{"compound": "Mg4Zn4S7Se", "space_group": "P3m1, #156", "method": "mBJ", "computed minimum direct band gap [eV]": 3.545}
{"compound": "Mg6Pd2AlGa", "space_group": "Pmm2", "system": "-0.5% uniaxial strain along [010]", "method": "r2SCAN", "remark": "doubtful", "strain-induced change in total energy [meV atom⁻¹]": 0.191}
{"compound": "TaPd2Ni", "space_group": "I4/mmm, #139", "method": "WC", "DOS near EF (about ±0.2 eV) [states/eV per atom]": 0.388, "average electron speed at the Fermi level [10⁵ m/s]": 4.657}
{"compound": "Sc2IrCoGa4", "space_group": "Amm2, #38", "system": "+1% biaxial strain in the (001) plane", "method": "r2SCAN", "longest Ir bond length in the first coordination shell [Å]": 2.894, "strain component in the direction normal to (001) [%]": -0.835}
{"compound": "tetragonal CHN", "system": "at 1.5 GPa", "method": "HISS", "computed minimum direct band gap [eV]": 9.094}
{"compound": "AgCu2VSe4", "space_group": "P-42m, #111", "method": "PBEsol", "volume [Å³/atom]": 22.9}
{"compound": "Cd4SnSe2Te3", "space_group": "R3m, #160", "method": "LDA", "DOS near EF (about ±0.2 eV) [states/eV per atom]": 0.155}
{"compound": "Ca2Rh3Zn", "space_group": "R-3m", "method": "LDA", "DOS near EF (about ±0.2 eV) [states/eV per atom]": 0.889}
{"compound": "BaAuSn3", "space_group": "I4mm, #107", "system": "-1% biaxial strain in the (001) plane", "method": "r2SCAN", "DOS near EF (about ±0.2 eV) [states/eV per atom]": 0.221, "strain-induced change in total energy [meV atom⁻¹]": 1.484, "mean biaxial stress (tension positive) [GPa]": -0.835}
{"compound": "NbWPd8", "space_group": "P4/m, #83", "method": "MACE-MPA-0 (machine-learned potential)", "formation energy per atom [eV atom⁻¹]": -0.23}
{"compound": "Ta2MoS4Se2", "space_group": "P3m1", "method": "LDA", "DOS near EF (about ±0.2 eV) [states/eV per atom]": 0.585}
{"compound": "Ti5Co6Ni", "space_group": "Immm, #71", "method": "MACE-MPA-0 (machine-learned potential)", "formation energy per atom [eV atom⁻¹]": -0.37}
{"compound": "NbPt2Al3", "space_group": "P4/mmm, #123", "method": "HSE06", "DOS near EF (about ±0.2 eV) [states/eV per atom]": 0.276}
{"compound": "CaEuFe4Si4", "space_group": "Cmmm, #65", "system": "-2% biaxial strain in the (010) plane", "method": "HSE06", "DOS near EF (about ±0.2 eV) [states/eV per atom]": 0.306, "near-EF spin polarization [%]": 25.07, "largest on-site spin moment [μB]": 6.854}
{"compound": "Co2PtNiSi2", "space_group": "P-4m2", "method": "PET-OMat-S (machine-learned potential)", "elastic stiffness c44 [GPa]": 53.72, "Poisson's ratio (Hill)": 0.331, "speed of sound (longitudinal, polycrystalline) [km s⁻¹]": 5.591, "transverse elastic wave velocity in the polycrystal [km s⁻¹]": 2.812, "Debye temperature from elastic constants [K]": 397.7}
{"compound": "CsY5S8", "space_group": "C2/m", "system": "-1.2% biaxial strain in the (001) plane", "method": "PET-OMat-S (machine-learned potential)", "strain-induced change in total energy [meV atom⁻¹]": 2.400, "mean biaxial stress (tension positive) [GPa]": -1.166}